crystal & system & method & remark & Y 3d5/2 core-level binding energy (CLBE, from the surface's pre-adsorption vacuum level, aligned to one measured peak) [eV] \\
\hline
Y$_{2}$O$_{3}$(111) (bixbyite, hydroxylated, bridging OH: 3.1 nm⁻²) & surface Y atom (bonded to 5 O, and to C of the adsorbate; 1.3 Å below the adsorbate-free surface's top heavy atom) beside the adsorbed product of the step OH* + aniline → NHPh* + H2O, coverage 0.52 per nm² & r2SCAN ΔSCF on r2SCAN+rVV10 geometries & its lab check passed, but had no case like this; its calibration, in a metal, may not carry over; the product may have lower forms; less sure for a transition metal in a compound & 160.09 \\